Calculated properties

At the transition-state theory on r2SCAN+rVV10 with PBEsol's prefactor level, a single Mn adatom at a type-A step edge (square microfacet) of Pt(111) (remark: this method missed its lab check on barriers; the slab's magnetism may be an artefact; only a scale, as the barrier is under 3 kT) shows a rate constant k(400 °C) per path for terrace hops of 1.5e+11 s⁻¹.
According to r2SCAN+rVV10, the reaction Pd* + 2 Cl* + H(Me2amd)(g) → Pd vacancy + PdCl(Me2amd)(g) + HCl(g) (Me2amd = N,N'-dimethylacetamidinate) at a top Pd atom (originally bonded to 4 Cl) on α-PdCl$_2$, (110) surface (cell area 1.55 nm²) (remark: this method missed its lab check on which materials etch) has an overall reaction energy per removed atom of 4.62 eV.
At the RPBE on rescaled r2SCAN geometries level, the Ti-Ti pair (Ti on Rh's site) in Rh in Fm-3m (108-site supercell, 3.78 Å apart, on lattice sites 3.81 Å apart, sharing 4 host neighbours) (remark: the same calculation in r2SCAN missed its lab check on indium's pairs in Cu and Ag; the interaction reaches far, so further shells and periodic images may matter) shows a pair binding energy (positive when binding is favorable) of -0.068 eV.
According to r2SCAN+rVV10, sphalerite-type AlN with Be and Sn occupying 8.33% and 8.33% of the cation sublattice, respectively (0 GPa, Al$_{40}$Be$_4$Sn$_4$N$_{48}$ quasirandom supercell, single configuration) has an average Bader charge of Al of 2.49 e, an average Bader charge of Sn of 1.99 e, an average Bader charge of Be of 1.73 e and an average Bader charge of N of -2.39 e.
According to LAK on r2SCAN geometries, an O atom (bonded to 1 In and 3 Zn at 1.94 to 2.19 Å) in amorphous mixed oxide of indium, gallium and zinc in the atomic proportions 2:1:3 (defect-free quenched configuration #3) (remark: such values missed their lab check; a learned potential made the glass) has a ¹⁷O QCC (C_Q) of 1.41 MHz.
According to hybrid DFT (HSE06), substitutional yttrium on the hafnium site (Y$_{Hf}$) in polar orthorhombic hafnia in Pca2$_1$ (charge +1, spin 1, about C1 symmetry, nucleus: O with 2 Hf at 2.02 to 2.12 Å and 1 Y at 2.41 Å, 2.33 Å from the atom with the most spin) (remark: a lower, rearranged state exists; the defect's images may have set the spin's place; the electron may be partly the host's own) has an oxygen-17 hyperfine interaction tensor eigenvalue closest to zero of 7.79 MHz, a ¹⁷O principal hyperfine coupling constant (middle by magnitude) of 9.14 MHz, a largest-magnitude principal value of the ¹⁷O hyperfine tensor of -81.1 MHz and a core contribution to the ¹⁷O Fermi contact term of 25.9 MHz.
At the LAK on r2SCAN geometries level, an In atom (bonded to 6 O; 1.88 Å from the defect) at an O vacancy (charge +2; the missing O was bonded to 1 In and 2 Ga; nearest metals In at 1.9 Å, Ga at 2.2 Å, Ga at 2.7 Å, Ga at 3.4 Å and Ga at 3.5 Å) in amorphous mixed oxide of indium, gallium and zinc in the atomic proportions 3:2:1 (remark: such values missed their lab check, which had only other elements; a learned potential made the glass; includes a lasting rearrangement of the glass) shows a C_Q(¹¹⁵In) of 185 MHz.
According to r2SCAN molecular dynamics, one impact of a neutral 25 eV Cl atom on monolayer hexagonal BN (h-BN), freestanding (incident along the normal, on a line that passes 0.71 Å from B at the top and 0.73 Å from N at the top, slab at 0 K, at the moment of the greatest force on the projectile) (remark: one trajectory, not a mean) has a F$_{projectile}$ of 35.5 eV/Å, a distance between the projectile and the nearest B atom of 1.38 Å, a signed depth of the projectile from the uppermost host atom (positive downward) of -1.08 Å and a kinetic energy carried by the projectile of 8.75 eV.
At the rev-vdW-DF2 level, subsurface interstitial N beneath the ferromagnetic Ni(111) surface (2 N adatoms per cell (4.2 nm⁻²), the most weakly bound one moved to its preferred subsurface site no deeper than 2.15 Å while the rest remain adsorbed) shows a lowest of three vibrational eigenfrequencies with only the N atom free to move of 539 cm^-1, a middle of the three vibrational frequencies of N (host atoms fixed) of 557 cm^-1 and a N vib. freq. (fixed host, max. of 3 modes) of 575 cm^-1.
At the G0W0@ωB97X-D3(BJ)//ωB97X-D3(BJ) level, gaseous ZrClI (name: chloroiodozirconium) (remark: not checked against measurements) shows a BE of occupied level 7 (levels counted from the highest, degeneracies grouped) of 20.6 eV, a BE of occupied level 8 (levels counted from the highest, degeneracies grouped) of 24.3 eV, a BE of occupied level 9 (levels counted from the highest, degeneracies grouped) of 37.0 eV and a BE of occupied level 10 (levels counted from the highest, degeneracies grouped) of 38.2 eV.
At the DD-RSH-CAM level, Co on Nb's site in B-Nb2O5 in C2/c (remark: this method missed its lab check on levels) shows a ZPL (e⁻ capture at q = -1) of 2.66 eV, a relaxation energy E$_{rel}$ (electron capture, initial charge -1) of 1.29 eV, a ⟨ħω⟩ (e⁻ capture, initial q = -1) of 67 meV, a lower bound to the Huang-Rhys S factor for electron capture at a centre in charge state -1 of 19.2, a classical ΔE$_b$ for nonradiative electron capture at charge -1 of 0.36 eV and an emission peak energy for radiative electron capture in charge state -1 of 1.37 eV.
According to HSE06 ΔSCF on r2SCAN+rVV10 geometries, a C atom (in C12H10Co2O6; bonded to O, C and 2 Co) of reacted dicobalt hexacarbonyl tert-butylacetylene (rearranged) on clean AlN(10$\bar{1}$0) slab (coverage 0.59 × 10¹⁴ cm⁻²) (remark: not checked against measurements; other products may be lower; less sure, as electrons probably drifted into a level that the hole pulls down) has a core-level C 1s binding-energy shift (relative to C bonded to O and Co in gaseous CCTBA, a mean over 6 such atoms) of -2.42 eV.
At the RPBE//rev-vdW-DF2 level, CH$_2$CCH(a) → CH$_2$(a) + CHC(a) at the Al-terminated NiAl(100) surface shows an E$_a$ from the adsorbed reactant of 1.93 eV.
According to HSE06 (relaxed in HSE06), F occupying the oxygen site in amorphous 5:1:3 In-Ga-Zn oxide (site average) (remark: a learned potential made the glass; not checked against measurements; the sites that gave a value needn't be typical; some of the neutral vacancies are shallow in r2SCAN, and may ionise in a larger cell) has a Fermi level, counted upwards from the conduction band minimum, at which the ion takes two electrons and parts into a neutral O vacancy and a distant ion (charge +1) of 0.88 eV.
At the BEEF-vdW on rev-vdW-DF2 geometries level, an ordered monolayer of the sulfonic acid C12H26O3S (R-SO3H → RSO3* + ½ H2, R = dodecyl) on bare Au(111) (4.58 molecules per nm², 1 per cell) (remark: not checked against measurements; without the herringbone reconstruction) shows an energy of reaction per attached molecule starting from the unfunctionalised substrate and the gas (negative if downhill) of -0.54 eV and a work function of the bare surface of 5.34 eV.
According to DFT (r2SCAN), an O atom (bonded to 2 In and 1 Ga; 3.58 Å from the defect) at an O vacancy (charge +2; the missing O was bonded to 1 In, 1 Ga and 1 Zn; nearest metals Zn at 1.7 Å, Ga at 1.9 Å, In at 2.3 Å, Ga at 3.5 Å and Ga at 3.8 Å) in amorphous mixed oxide of indium, gallium and zinc in the atomic proportions 2:3:1 (remark: not checked against measurements; a learned potential made the glass; without the cell's charged background, about 0.2 eV higher per unit of positive charge; with the core hole its sign may differ) has an O 1s binding energy shift in the initial-state approximation, relative to the O mean in the pristine film of 0.09 eV and a change in the atom's initial-state O 1s binding energy on introducing the defect of 0.08 eV.
At the HSE06 on r2SCAN geometries level, an O atom (bonded to 1 Ga and 3 Zn; 3.20 Å from the defect) at an O vacancy (charge +2; the missing O was bonded to 3 Ga; nearest metals Ga at 1.8 Å, Ga at 1.8 Å, Ga at 2.3 Å, Zn at 3.3 Å and Zn at 3.4 Å) in amorphous gallium-zinc oxide (1:1 Ga:Zn) (remark: such values missed their lab check; a learned potential made the glass; includes a lasting rearrangement of the glass) shows a ¹⁷O QCC (C_Q) of -2.48 MHz.
According to DD-RSH-CAM, interstitial Ni in α-quartz GeO2 in P3121 (remark: a lower state may be missing; less sure for a partly filled d or f shell; the host's gap may be too wide; this method missed its lab check) has a (+2/+1) CTL above the VBM of 5.98 eV, a (+2/+1) CTL below the CBM of 2.40 eV, a (+1/0) CTL above the VBM of 6.97 eV and a (+1/0) CTL below the CBM of 1.40 eV.
At the DFT (r2SCAN) level, the recoil ejection of InBr from the surface of a-InGaZnO$_4$ with OH (reconstructed), OH → Br at 6.9 nm⁻² (outward normal kick, whole InBr moiety, anchored by 3 In-O and 2 In-Br bonds, In 1.83 Å below the highest atom, 1.16 nm² cell, 0 K) (remark: a learned potential made the glass) shows a pre-recoil average Bader net charge of the oxygen atoms bonded to it of -1.27 e.
At the r2SCAN + harmonic transition-state theory level, a Si dangling bond (backed by three Si, a centre of the Pb family) near the interface of SiO2 on Si(001) (model 3) (0.9 Å into the Si from interface 1, total charge 0, reaction: Si-H + HF → Si-F + H2) (remark: one path at one site in one model; only H's modes are counted; no tunnelling; not checked against measurements) shows a ratio of forward rate constants for H and D, k$_f$(H)/k$_f$(D), at 125 °C of 3.4 and a ratio of forward rate constants for H and D, k$_f$(H)/k$_f$(D), at 400 °C of 2.3.
At the r2SCAN+rVV10 level, the band of the umbrella of CH3 bonded to N (6 modes per cell) at the reacting site after the step O-H* + HfCp(NMe2)3 → O-Hf(NMe2)3* + CpH on (101)-oriented alpha-cristobalite SiO$_2$ with 4.9 Q3 Si-OH surface sites per nm² (simulation cell of 1.6 nm²) (remark: not checked against measurements; the product may have lower forms) shows an absolute IR intensity A per cell (E-field perpendicular to the surface) of 0.7 km/mol.
According to HSE06 on r2SCAN geometries, an H atom (neighbours Ga at 1.62 Å (which has 3 O), Ga at 1.78 Å (4 O); nearest O at 2.48 and 2.50 Å) at an O vacancy with one H 3.1 Å away (charge -1; as H on metal; the missing O was bonded to 2 Ga and 1 Zn; the metals nearest to the vacant site are In at 1.8 Å, Zn at 2.1 Å, Ga at 2.7 Å, In at 3.0 Å and Ga at 3.1 Å) in amorphous mixed oxide of indium, gallium and zinc in the atomic proportions 1:1:2 (remark: such values missed their lab check, which had only other elements; a learned potential made the glass; it may ionize in a larger cell; metals trap two of the electrons, and in HSE06 such forms are almost never as stable as charge +1) has a C_Q(²H) of 0.084 MHz and an asymmetry η$_Q$ of the quadrupole coupling tensor of 0.22.
According to RPBE ΔSCF on r2SCAN+rVV10 geometries, a Cl atom (in Cl4W; bonded to W, and to 2 W of the surface) of reacted WCl6 (split into Cl4W (on W) and 2 × Cl (on W)) on pristine W(110) (coverage 0.88 × 10¹⁴ cm⁻²) (remark: its lab check passed, but had no case like this; other products may be lower) has a Cl 2p3/2 binding energy (referenced to the Fermi level, calibrated to one measured line) of 199.46 eV.
According to RPBE, Al diffusion along the Σ19 (116)[1-10] symmetric tilt grain boundary in bcc Mo (remark: the same calculation in r2SCAN missed its lab check) has a ΔE for moving the solute from its most stable bulk Mo site to the segregation site (negative = downhill) of -0.58 eV.
At the HISS level, the vacancy–phosphorus complex (V$_{N}$–P$_{N}$) in alpha-gallium(III) nitride (spin magnetic moments of 0 and 1 μB in charge states +1 and 0, respectively, metastable in charge state +1) (remark: this method missed its lab check) shows a (+1/0) CTL above the VBM of 3.18 eV and a (+1/0) CTL below the CBM of 0.88 eV.
At the r2SCAN+rVV10 on rev-vdW-DF2 geometries level, an ordered monolayer of the carboxylic acid C12H25NO2 (R-COOH → RCOO* + H*, R = 11-aminoundecyl, H* on a surface anion) on uncovered (10$\bar{1}$0) surface of hexagonal wurtzite-type ZnO (grafting density 2.98 molecules/nm², 1 per simulation cell) (remark: this kind of calculation missed its lab check; such changes were mostly too negative) shows a coating-induced work function change Δφ from the vacuum level shift under flat-band conditions of -0.42 eV.
At the HSE06 on r2SCAN geometries level, MgZnO$_2$ in space group Pmc2₁ doped to 2.6×10²¹ cm⁻³ with Sb on the Zn sublattice (12.5% of sites) (ordered alloy host, neutral periodic dopants, undoped r2SCAN lattice kept, Wyckoff site symmetry m, no SOC) (remark: not checked against measurements; the host is distorted throughout the cell; another form is close in energy, and other methods may prefer it) shows a computed occupied–unoccupied gap of the doped cell on the sampled k-grid of 1.062 eV.
According to transition-state theory on PBEsol, a single Co adatom on two layers of pseudomorphic Ti on Ta(110) (remark: not checked against measurements; functionals disagree on its spin; the added element's arrangement is assumed; the prefactor is assumed, and may be tenfold off) has a per-path rate constant for adatom exchange with a surface atom at 25 °C of 440 s⁻¹, a per-path rate constant for adatom exchange with a surface atom at 100 °C of 40000 s⁻¹, a per-path rate constant for adatom exchange with a surface atom at 250 °C of 6.7e+06 s⁻¹ and a per-path rate constant for adatom exchange with a surface atom at 400 °C of 1.2e+08 s⁻¹.
At the HSE06 (partly with r2SCAN force constants) + T-matrix and Boltzmann transport level, substitutional selenium on the oxygen site (Se$_{O}$) in β-gallium(III) oxide in C2/m (threefold-coordinated O site with two octahedral Ga neighbors, charge state +2, Se relaxed off-site, no free-carrier scattering, 1×10²⁰ defects/cm³) (remark: the same calculation in r2SCAN missed its lab check on dopants that give free carriers; the defect's scattering is probably a little low; the longest shear waves are probably too slow) shows a mean inverse phonon lifetime at 1 THz from defect-induced force-constant changes alone of 1.8 ns⁻¹.
According to rev-vdW-DF2, the elementary step *SiClI$_3$ → *SiI$_3$ + *Cl on tetragonal-phase MoSi$_2$(110) with mixed Mo/Si termination (remark: this method missed its lab check) has an E$_a$ from the adsorbed reactant of 0.53 eV and a transition-state energy referenced to the vapor-phase reactant of -2.62 eV.
At the r2SCAN+rVV10 level, substitutional gadolinium on the arsenic site (Gd$_{As}$) in monoclinic arsenic selenide (4e Wyckoff site, 3 Se neighbours, mean distance 2.42 Å) shows a Bader charge on Gd for defect charge state q = +2 of 1.85 e and a Bader charge on Gd for defect charge state q = 0 of 1.84 e.
According to r2SCAN+rVV10 on rev-vdW-DF2 geometries, an ordered monolayer of the carboxylic acid C13H26O2 (R-COOH → RCOO* + ½ H2, R = dodecyl) on bare θ-TaN(0001), Ta termination (grafting density 4.48 molecules/nm², 1 per simulation cell) (remark: not checked against measurements) has a work function of the bare surface of 5.25 eV.